Calculated properties

Q: What does HSE06 on r2SCAN geometries give for a Zn atom (bonded to 5 O; 3.87 Å from the defect) at an O vacancy holding one H (charge -1; as H on metal; the missing O was bonded to 1 In, 1 Ga and 2 Zn; nearest metals Zn at 1.9 Å, Ga at 1.9 Å, In at 2.3 Å, Zn at 2.4 Å and Ga at 3.5 Å) in amorphous InGaZnO4 of low density (5.53 g/cm³) (remark: such values missed their lab check; a learned potential made the glass; it may ionize in a larger cell; metals trap two of the electrons, and in HSE06 such forms are almost never as stable as charge +1)?
A: The zinc-67 quadrupolar coupling C_Q is -31.6 MHz.